Computed values

Task: estimate the DFT-r2SCAN result for ZnGa2GeN4 [Pmn21, No. 31].
Answer: weighted surface energy of the Wulff shape 1.99 J/m2, Wulff area ratio A_{hkl}/A_total for the dominant form 38 %, equilibrium morphology flatness 1.036 and ΔEf (5 nm particle) -0.310 eV/atom

Task: estimate the DFT-PBEsol result for Sc2Zr3C4 [C2/m, No. 12].
Answer: weighted surface energy of the Wulff shape 1.643 J/m2, Wulff area ratio A_{hkl}/A_total for the dominant form 56 %, equilibrium morphology flatness 1.21, elongation of the Wulff shape 1.02, particle sphericity from the Wulff construction 0.84 and ΔEf (5 nm particle) -0.556 eV/atom

Q: What does DFT-r2SCAN give for Lu2FeCo2 [Immm, No. 71]?
A: The weighted surface energy of the Wulff shape is 1.64 J/m2, the Wulff area ratio A_{hkl}/A_total for the dominant form is 30 %, the equilibrium morphology flatness is 1.13, the elongation of the Wulff shape is 1.05, the particle sphericity from the Wulff construction is 0.96 and the ΔEf (5 nm particle) is 0.056 eV/atom.

Q: What does r2SCAN+rVV10 give for Sc4SbTe3 [P63/mmc, No. 194]?
A: The weighted surface energy of the Wulff shape is 0.91 J/m2, the Wulff area ratio A_{hkl}/A_total for the dominant form is 42 %, the equilibrium morphology flatness is 1, the elongation of the Wulff shape is 1.19, the particle sphericity from the Wulff construction is 0.94 and the ΔEf (5 nm particle) is -1.144 eV/atom.

Task: estimate the DFT-r2SCAN result for Fe5Ni4 [I4/mmm, No. 139].
Answer: weighted surface energy of the Wulff shape 2.46 J/m2, Wulff area ratio A_{hkl}/A_total for the dominant form 44 %, equilibrium morphology flatness 1, elongation of the Wulff shape 1.017, particle sphericity from the Wulff construction 0.95 and ΔEf (5 nm particle) 0.131 eV/atom

Task: estimate the DFT-r2SCAN result for Ti3Al7 [I41/amd].
Answer: weighted surface energy of the Wulff shape 1.45 J/m2, equilibrium morphology flatness 1.03, elongation of the Wulff shape 1 and ΔEf (5 nm particle) -0.254 eV/atom

Task: estimate the r2SCAN+rVV10 result for Rb3Br2Cl [P-3m1, No. 164].
Answer: weighted surface energy of the Wulff shape 0.28 J/m2, Wulff area ratio A_{hkl}/A_total for the dominant form 28 %, equilibrium morphology flatness 1, elongation of the Wulff shape 1.01, particle sphericity from the Wulff construction 0.96 and ΔEf (5 nm particle) -2.006 eV/atom

Task: estimate the r2SCAN+rVV10 result for Li2HgSiSe4 [Pmn21, No. 31].
Answer: weighted surface energy of the Wulff shape 0.37 J/m2 and ΔEf (5 nm particle) -0.752 eV/atom

Task: estimate the DFT-r2SCAN result for ScNbSi [Pnma, No. 62].
Answer: weighted surface energy of the Wulff shape 1.774 J/m2, Wulff area ratio A_{hkl}/A_total for the dominant form 26 %, equilibrium morphology flatness 1.11, elongation of the Wulff shape 1.01, particle sphericity from the Wulff construction 0.95 and ΔEf (5 nm particle) -0.382 eV/atom

Q: What does DFT-r2SCAN give for YZrSn [I4/mmm]?
A: The weighted surface energy of the Wulff shape is 1.06 J/m2, the equilibrium morphology flatness is 1.487, the elongation of the Wulff shape is 1 and the ΔEf (5 nm particle) is -0.440 eV/atom.

Q: What does r2SCAN+rVV10 give for In3Se2S2 [R-3m, No. 166]?
A: The weighted surface energy of the Wulff shape is 0.26 J/m2, the Wulff area ratio A_{hkl}/A_total for the dominant form is 56 %, the equilibrium morphology flatness is 2.58, the elongation of the Wulff shape is 1, the particle sphericity from the Wulff construction is 0.76 and the ΔEf (5 nm particle) is -0.612 eV/atom.

Q: What does DFT-PBEsol give for Co7Ni2 [P-31m, No. 162]?
A: The weighted surface energy of the Wulff shape is 2.618 J/m2, the equilibrium morphology flatness is 1.03, the elongation of the Wulff shape is 1, the particle sphericity from the Wulff construction is 0.93 and the ΔEf (5 nm particle) is 0.225 eV/atom.

Q: What does r2SCAN+rVV10 give for InAsSe [Pnma, No. 62]?
A: The weighted surface energy of the Wulff shape is 0.62 J/m2, the Wulff area ratio A_{hkl}/A_total for the dominant form is 31 %, the equilibrium morphology flatness is 1.19, the elongation of the Wulff shape is 1.08, the particle sphericity from the Wulff construction is 0.944 and the ΔEf (5 nm particle) is -0.308 eV/atom.

Task: estimate the r2SCAN+rVV10 result for Y3SbTe2 [P-3m1, No. 164].
Answer: weighted surface energy of the Wulff shape 0.61 J/m2, Wulff area ratio A_{hkl}/A_total for the dominant form 100 %, equilibrium morphology flatness 1.002, elongation of the Wulff shape 1, particle sphericity from the Wulff construction 0.81 and ΔEf (5 nm particle) -1.363 eV/atom

Q: What does DFT-r2SCAN give for KCu2Se2 [I4/mmm, No. 139]?
A: The weighted surface energy of the Wulff shape is 0.28 J/m2, the equilibrium morphology flatness is 1.281, the elongation of the Wulff shape is 1 and the ΔEf (5 nm particle) is -0.594 eV/atom.

Q: What does DFT-PBEsol give for LaY3O6 [Ia-3]?
A: The weighted surface energy of the Wulff shape is 0.88 J/m2, the Wulff area ratio A_{hkl}/A_total for the dominant form is 100 %, the equilibrium morphology flatness is 1, the elongation of the Wulff shape is 1, the particle sphericity from the Wulff construction is 0.85 and the ΔEf (5 nm particle) is -3.465 eV/atom.

Task: estimate the DFT-r2SCAN result for YWN2 [P-1].
Answer: weighted surface energy of the Wulff shape 1.28 J/m2, Wulff area ratio A_{hkl}/A_total for the dominant form 32 %, equilibrium morphology flatness 1.063, elongation of the Wulff shape 1.2, particle sphericity from the Wulff construction 0.84 and ΔEf (5 nm particle) -0.934 eV/atom

Q: What does DFT-r2SCAN give for CaZnIn [Pnma, No. 62]?
A: The weighted surface energy of the Wulff shape is 0.79 J/m2, the Wulff area ratio A_{hkl}/A_total for the dominant form is 43 %, the equilibrium morphology flatness is 1.089, the elongation of the Wulff shape is 1.21, the particle sphericity from the Wulff construction is 0.92 and the ΔEf (5 nm particle) is -0.318 eV/atom.

Task: estimate the DFT-r2SCAN result for ZrV2Se4 [C2/m, No. 12].
Answer: weighted surface energy of the Wulff shape 0.506 J/m2, Wulff area ratio A_{hkl}/A_total for the dominant form 58 %, equilibrium morphology flatness 2.53, elongation of the Wulff shape 1.09, particle sphericity from the Wulff construction 0.76 and ΔEf (5 nm particle) -1.131 eV/atom

Q: What does r2SCAN+rVV10 give for Pt4Cu3 [R-3m, No. 166]?
A: The weighted surface energy of the Wulff shape is 1.94 J/m2, the Wulff area ratio A_{hkl}/A_total for the dominant form is 46 %, the equilibrium morphology flatness is 1.401, the elongation of the Wulff shape is 1, the particle sphericity from the Wulff construction is 0.89 and the ΔEf (5 nm particle) is 0.075 eV/atom.

Task: estimate the DFT-r2SCAN result for La2NiP [Cmcm, No. 63].
Answer: weighted surface energy of the Wulff shape 0.72 J/m2, equilibrium morphology flatness 1.206, elongation of the Wulff shape 1.02 and ΔEf (5 nm particle) -0.836 eV/atom

Q: What does DFT-PBEsol give for Mo2Ga2C [P63/mmc, No. 194]?
A: The weighted surface energy of the Wulff shape is 1.83 J/m2, the Wulff area ratio A_{hkl}/A_total for the dominant form is 42 %, the equilibrium morphology flatness is 1, the elongation of the Wulff shape is 1.09, the particle sphericity from the Wulff construction is 0.90 and the ΔEf (5 nm particle) is 0.017 eV/atom.

Q: What does DFT-r2SCAN give for Fe5Ni3 [P4/mmm, No. 123]?
A: The weighted surface energy of the Wulff shape is 2.45 J/m2, the Wulff area ratio A_{hkl}/A_total for the dominant form is 42 %, the equilibrium morphology flatness is 1, the elongation of the Wulff shape is 1, the particle sphericity from the Wulff construction is 0.95 and the ΔEf (5 nm particle) is 0.155 eV/atom.

Task: estimate the r2SCAN+rVV10 result for MgGa2SnAs4 [I-4, No. 82].
Answer: weighted surface energy of the Wulff shape 0.83 J/m2, Wulff area ratio A_{hkl}/A_total for the dominant form 58 %, equilibrium morphology flatness 1, elongation of the Wulff shape 1, particle sphericity from the Wulff construction 0.94 and ΔEf (5 nm particle) -0.238 eV/atom